First-principles data

Crystal, Space group, Theory, Calculated band-gap energy [eV]
Al2 Se4 Sr1, Cccm, r2SCAN+rVV10, 3.36
SrGeTeO6, P312, HSE06, 5.14